We ran r2SCAN on AgGaO2 (I-42d, no. 122) and found that its formation energy per atom is -1.35 eV per atom.

When BaSrTi2O6 (Amm2, no. 38) (-3% uniaxial deformation along [001]) is calculated with PBEsol, the longest O–X distance (X = first-shell neighbor) is 2.023 Å and the mean lateral strain ε_lat is 0.567 %.

We ran PET-OMat-S (machine-learned potential) on PbSi3CGe3 (R3m) and found that its G_VRH is 29.40 GPa, its Young's modulus E in the Hill approximation is 77.79 GPa, its elastic stiffness coefficient c11 is 117.9 GPa, its elastic stiffness coefficient c12 is 61.14 GPa, its elastic stiffness coefficient c13 is 46.05 GPa and its elastic stiffness coefficient c33 is 117.8 GPa.

When a sheet of WMoS4 (+1.5% uniaxial strain in its plane, at right angles to a shortest lattice vector) is calculated with PBE, the a is 3.179 Å, the unit cell dimension b is 5.611 Å, the ⟨dNN⟩ is 2.418 Å, the thickness d from the bottommost to the topmost atom is 3.121 Å, the shortest S–X distance (X in the first shell) is 2.416 Å and the longest S–X distance (X = first-shell neighbor) is 2.437 Å.